First-principles data

formula, symmetry, system, functional, remark, result
TiIrSi, "Pnma, no. 62", "neutral Ir antisite on the Si site (Ir_Si), 24-atom cell", v2-sregTM, -, density of states within about 0.4 eV of the Fermi energy 0.614 states/eV per atom
Hf2Au2In, "P4_2/mnm, no. 136", "Pb substitutional on In (Pb_In), 1 in 8", DFT-r2SCAN, -, density of states within about 0.4 eV of the Fermi energy 0.527 states/eV per atom
Zr2Sn(001) slab, "Pnma, no. 62", 4.6 Å film, DFT-HSE06, -, density of states within about 0.2 eV of the Fermi energy 0.888 states/eV per atom
Hf2Pd2Te7Cl, "Cm, no. 8", far pair, DFT-HSE06, -, density of states within about 0.4 eV of the Fermi energy 0.277 states/eV per atom
PbBi2Te3Se, "Pm, no. 6", -, GFN1-xTB (tight binding), -, bulk modulus K 63 GPa
Au3Al2(0001) slab, "R-3m, no. 166", 10.3 Å film, DFT-PBEsol, -, surface energy γ 1.01 J m⁻²
LiAlPb2O6, "R3, no. 146", "Cd substitutional on Li (Cd_Li), 1 in 4", DFT (LDA), doubtful: it includes the strain energy of another functional's geometry, ΔE_sub 1.78 eV
Sn2WMo2S10, "P1, no. 1", -, r2SCAN+rVV10, -, lattice constant a 5.676 angstrom; lattice parameter b 6.438 angstrom; c-axis lattice parameter 9.162 angstrom
Cu2HgSiS4, Pmn21, "Nb substituting for Si, 1 in 4", SOGGA11, doubtful: it includes the strain energy of another functional's geometry, ΔE_sub -0.21 eV
La3Ni4Si2, C2/m, "(010) surface, 4.0 Å film", HSE12, -, E_vac − E_F 2.71 eV
Sc5Se4S(010) slab, "Immm, no. 71", 10.7 Å film, HSE12s, -, density of states within about 0.2 eV of the Fermi energy 0.560 states/eV per atom
MgIrGe, P4/nmm, -, MACE-MPA-0 (machine-learned potential), -, shear modulus (VRH average) 50.11 GPa; polycrystalline Young's modulus (Hill) 131.0 GPa; elastic tensor component C11 196.5 GPa; elastic tensor component C12 75.92 GPa; elastic tensor component C13 68.86 GPa; elastic tensor component C33 198.9 GPa
Ti4C2O, "C2/m, no. 12", -, r2SCAN+D3(BJ), -, formation energy per atom -1.47 eV/atom
Pt4Ag, "I4/m, no. 87", -, HISS+SOC, -, density of states within about 0.2 eV of the Fermi energy 0.572 states/eV per atom
Sr2MnTeO6, I4/m, "(100) surface, 11.2 Å film", optPBE-vdW, not the ground state; doubtful: it includes the strain energy of another functional's geometry, surface energy γ 0.46 J m⁻²
YPdGa(001) slab, "Pnma, no. 62", 11.3 Å film, DFT-PBEsol, -, surface energy γ 1.63 J m⁻²